First-principles data

| formula | space group | measured | functional | calculated band gap [eV] |
|---|---|---|---|---|
| Ca3AsCl3 | Pm-3m | - | r2SCANh | 2.77 |
| L21 AlHfPd₂ | - | band gap 0 eV (L2_1, a metal, no gap) | DFT (r2SCAN) | 0.00 |